DFT (PBE) predicts that NiAs-type SnCu has an E_f of -0.02 eV per atom.

DFT-LDA gives Sn4Se5S3 [Cm] (remark: doubtful: it includes the strain energy of another functional's geometry) an E_f of -0.41 eV per atom.

MACE-MPA-0+D3(BJ) (machine-learned potential) predicts that PbYGaO4 [I4mm] has an E_f of -2.34 eV per atom.

DFT (PBEsol) predicts that CaCu2Bi2 [P-3m1] has an E_f of -0.14 eV per atom.

DFT (PBEsol) predicts that Ge5C3 [P-43m] has an E_f of 0.59 eV per atom.

PET-OMat-S (machine-learned potential) predicts that zinc blende CrSe has an E_f of -0.17 eV per atom.

SevenNet-l3i5 (machine-learned potential) gives Ge3SSeTe [P3m1] (remark: doubtful: it relaxed to a cell whose proportions differ from the given one's by over 8%) an E_f of -0.16 eV per atom.

r2SCAN meta-GGA predicts that SrTi2ZrO6 [P4/mmm] has an E_f of -3.09 eV per atom.

DFT (PBEsol) gives PdPtSbCd [P3m1] (remark: doubtful: it includes the strain energy of another functional's geometry) an E_f of -0.31 eV per atom.

rev-vdW-DF2 predicts that Zn5S3SeTe [Imm2] (remark: doubtful: it includes the strain energy of another functional's geometry) has an E_f of -0.74 eV per atom.

DFT (PBEsol) predicts that PbCdS2 [R-3m] has an E_f of -0.54 eV per atom.

DFT (PBEsol) gives W3MoO12 [P4mm] an E_f of -2.16 eV per atom.

DFT-LDA predicts that SbBN2 [Pmmn] (remark: doubtful: it includes the strain energy of another functional's geometry) has an E_f of -0.01 eV per atom.

r2SCAN meta-GGA gives InGaNSb [R3m] (remark: doubtful: it includes the strain energy of another functional's geometry) an E_f of 0.03 eV per atom.

PET-OMat-S+D3(BJ) (machine-learned potential) predicts that Ga3PAs2 [P63mc] has an E_f of -0.31 eV per atom.

AM05 predicts that Hg5S3SeTe [Imm2] (remark: doubtful: it includes the strain energy of another functional's geometry) has an E_f of -0.14 eV per atom.

PBE+SOC predicts that TiNb4N5 [Immm] (remark: doubtful: it includes the strain energy of another functional's geometry) has an E_f of -1.35 eV per atom.

SevenNet-0 (machine-learned potential) predicts that Mg2Hg2SeTe3 [Pm] has an E_f of -0.56 eV per atom.

DFT-LDA gives HfNF [F-43m] an E_f of -2.75 eV per atom.

MACE-MPA-0 (machine-learned potential) predicts that FeCo2NiB4 [Pm] has an E_f of -0.32 eV per atom.

DFT (PBEsol) gives Hf2Zn [I4/mmm] an E_f of -0.18 eV per atom.

PBE+U gives Cs3CoF5 [P4/mbm] an E_f of -2.70 eV per atom.

optB88-vdW gives ScAlN2 [Cm] (remark: doubtful: it includes the strain energy of another functional's geometry) an E_f of -1.80 eV per atom.

DFT (PBE) predicts that In10GaPb [C2] has an E_f of 0.02 eV per atom.

PET-MAD-S 1.6 (machine-learned potential) gives PtSe [F-43m] an E_f of -0.02 eV per atom.

DFT (PBE) gives HfTaMn4 [P63/mmc] an E_f of -0.21 eV per atom.

SevenNet-0+D3(BJ) (machine-learned potential) gives Li6LaYP4 [P2/m] an E_f of -1.07 eV per atom.

DFT (PBE) predicts that Sr2ZrRuO6 [I4/m] (remark: doubtful: it includes the strain energy of another functional's geometry) has an E_f of -2.54 eV per atom.

LAK predicts that FeTaO4 [Cmmm] (remark: not the ground state; doubtful: it includes the strain energy of another functional's geometry) has an E_f of -2.63 eV per atom.

DFT (PBE) predicts that Ge2BiGa3Se8 [C222] has an E_f of -0.23 eV per atom.

DFT (PBE) predicts that LuAgOS [I-4m2] has an E_f of -1.46 eV per atom.

DFT-LDA gives Ti3SiSe8 [C2/m] (remark: doubtful: it includes the strain energy of another functional's geometry) an E_f of -0.81 eV per atom.